{"compound": "gas-phase abstraction Ru(CH3)Cp(CO)2 + CH3 → Ru(CH2)Cp(CO)2 + CH4", "method": "transition-state theory with Eckart tunneling on PBE0-D3(BJ)//ωB97X-D3(BJ)", "remark": "not checked against measurements", "log₁₀ of the second-order rate constant (cm³ molecule⁻¹ s⁻¹) in the infinite-pressure limit at 100 °C": -16.8, "log₁₀ of the second-order rate constant (cm³ molecule⁻¹ s⁻¹) in the infinite-pressure limit at 200 °C": -16.2, "log₁₀ of the second-order rate constant (cm³ molecule⁻¹ s⁻¹) in the infinite-pressure limit at 300 °C": -15.7, "log₁₀ of the second-order rate constant (cm³ molecule⁻¹ s⁻¹) in the infinite-pressure limit at 400 °C": -15.3}
{"compound": "gas-phase protolysis Ru(dmpd)2 + N2H4 → Ru(NH2NH)(dmpd) + Hdmpd", "system": "Hdmpd: 2,4-dimethyl-1,3-pentadiene, dmpd: 2,4-dimethylpentadienyl", "method": "transition-state theory with Eckart tunneling on PBE0-D3(BJ)//ωB97X-D3(BJ)", "remark": "the same calculation in ωB97M-V missed its lab check on rates", "log₁₀ of the second-order rate constant (cm³ molecule⁻¹ s⁻¹) in the infinite-pressure limit at 100 °C": -22.6, "log₁₀ of the second-order rate constant (cm³ molecule⁻¹ s⁻¹) in the infinite-pressure limit at 200 °C": -20.5, "log₁₀ of the second-order rate constant (cm³ molecule⁻¹ s⁻¹) in the infinite-pressure limit at 300 °C": -19.4, "log₁₀ of the second-order rate constant (cm³ molecule⁻¹ s⁻¹) in the infinite-pressure limit at 400 °C": -18.7}